First-principles data

The Al–F complex (Al_Hf–F_i) in monoclinic HfO2 was studied in PBE0 (remark: Al_Hf–F_i(0) can rearrange into a lower defect; Al_Hf–F_i can rearrange into a lower defect; the host may rearrange around F_i(0); F_i can rearrange into a lower defect), where its binding energy E_b for (Al_Hf–F_i)× formed from Al_Hf× + F_i× (energy cost of separating the pair) equals 2.13 eV. The Al–Si complex (Al_Si–Si_C) in 4H-SiC in #186 was studied in HSE06 hybrid DFT (remark: Al_Si–Si_C(+5) may not be converged), where its binding energy E_b for (Al_Si–Si_C)••••• formed from Al_Si× + Si_C• + 4 h⁺ (energy cost of separating the pair) equals 1.68 eV.